Simulation summary

When La3ONS2 [C2/m] is calculated with r²SCAN, the electron effective mass along b is 0.57 m0, the effective mass of electrons at an angle of 21° to the normal of the ab plane is 1.8 m0 and the electron effective mass me* at 9° to [10−1] is 3.4 m0.
We ran r2SCAN+rVV10 on orthorhombic cesium rubidium iodide (CsRb₃I₄) [No. 65] and found that its V/N is 50.7 Å³ per atom.
When tetragonal lithium copper fluoride (LiCu₂F₆) [No. 136] is calculated with HSE06, the computed Eg^dir is 1.47 eV.
We ran r²SCAN on monoclinic copper tantalum oxide (Cu₂Ta₄O₁₁) [No. 15] and found that its electron effective mass m* is 1.60 m0.
When MoMnRhGe [F-43m] is calculated with r²SCAN, the λ_dip (reflectance) is 470 nm and the reflectance R(λ_dip) is 51 %.
When tetragonal KPtPS₄ [No. 140] is calculated with r2SCAN+rVV10, the mean Bader effective charge QB of K is 0.84 e, the mean Bader effective charge QB of Pt is 0.28 e, the mean Bader effective charge QB of P is 1.41 e and the mean Bader effective charge QB of S is -0.63 e.
We ran r2SCAN+rVV10 shifted to the HSE06 gap on monoclinic Hg₃TaSe₂F₆ [No. 12] and found that its index of refraction at 589 nm along a principal axis tilted 17° from a is 2.07, its refractive index at 589 nm for light polarized at 29° to b is 2.40 and its 589 nm refractive index for polarization 41° off the c-axis is 2.46.
When monoclinic mercury iodide (Hg₅I₂) [No. 12] is calculated with r2SCAN+rVV10, the elastic constant C46 is 0.4 GPa.